Calculated properties

Q: What does WC give for LaFe2Si2 (space group I4/mmm)?
A: The near-Fermi-level density of states (DOS, window half-width ≈ 0.2 eV) is 0.692 states/eV per atom.

Task: estimate the DFT (r2SCAN) result for theta-Ni<sub>2</sub>Si (space group #194).
Answer: near-Fermi-level density of states (DOS, window half-width ≈ 0.2 eV) 0.555 states/eV per atom

Task: estimate the WC result for SnGe6Si (space group R3m) (+2% biaxial strain in the (11-20) plane).
Answer: near-Fermi-level density of states (DOS, window half-width ≈ 0.2 eV) 0.045 states/eV per atom, elastic strain energy 8.369 meV atom⁻¹ and avg. in-plane stress (+ = tension) 2.581 GPa

Q: What does r²SCAN+rVV10 give for CuInO<sub>2</sub> (space group #99) (constrained to the CuGaO<sub>2</sub> lattice)?
A: The near-Fermi-level density of states (DOS, window half-width ≈ 0.2 eV) is 0.303 states/eV per atom and the average Fermi velocity is 5.538 10⁵ m/s.